formula & space group & method & mean atomic volume [A^3/atom] \\
\hline
YCuTe2O8 & P-1 & DFT (r2SCAN) & 12.9 \\